First-principles data

* GaAl3P2As2 (Pm), +2% biaxial strain in the (001) plane: GFN1-xTB (tight binding) energy relative to the unstrained structure 6.980 meV/atom, mean in-plane stress (negative in compression) 2.498 GPa
* Cu₈PdMg₃ (P4̄m2), +6.75% shear strain between [100] and [001]: PBEsol (remark: doubtful) energy relative to the unstrained structure 11.11 meV/atom
* Fe₇Mn (Cmmm), +1% biaxial strain in the (010) plane: MEAM (force field) energy relative to the unstrained structure 2.317 meV/atom, mean in-plane stress (negative in compression) 3.083 GPa
* In₂PAs (Cm), +1.6% biaxial strain in the (001) plane: LDA energy relative to the unstrained structure 5.313 meV/atom, mean in-plane stress (negative in compression) 2.007 GPa
* 4H-SiC, -2.4% biaxial strain in the (0001) plane, other dimensions held: EDIP (force field) energy relative to the unstrained structure 21.42 meV/atom, mean in-plane stress (negative in compression) -14.22 GPa
* SnSi₄Ge₅ (I4̄m2), -3.6% biaxial strain in the (001) plane: PET-OMat-S (machine-learned potential) energy relative to the unstrained structure 23.75 meV/atom, mean in-plane stress (negative in compression) -4.667 GPa
* AlGaNAs (P3m1), +2% biaxial strain in the (0001) plane: SevenNet-l3i5 (machine-learned potential) energy relative to the unstrained structure 4.736 meV/atom, mean in-plane stress (negative in compression) 2.227 GPa
* NbAs (I41md), +2.4% biaxial strain in the (001) plane, other dimensions held: PBE energy relative to the unstrained structure 23.51 meV/atom, mean in-plane stress (negative in compression) 8.544 GPa
* 2H-GaAs, +2.4% uniaxial strain along [0001]: MS2 energy relative to the unstrained structure 5.920 meV/atom, uniaxial normal stress (compression negative) 3.432 GPa
* Cd₂SSe (P3m1), +1% biaxial strain in the (0001) plane: PET-OMat-S+D3(BJ) (machine-learned potential) energy relative to the unstrained structure 1.482 meV/atom, mean in-plane stress (negative in compression) 0.857 GPa
* TiZrSi₂ (Pmn2₁), -1% biaxial strain in the (010) plane: PET-OMat-S (machine-learned potential) energy relative to the unstrained structure 2.876 meV/atom, mean in-plane stress (negative in compression) -2.737 GPa
* Al₃ScZn₂O₈ (R3̄m), +1.6% biaxial strain in the (0001) plane: PBEsol energy relative to the unstrained structure 5.597 meV/atom, mean in-plane stress (negative in compression) 5.683 GPa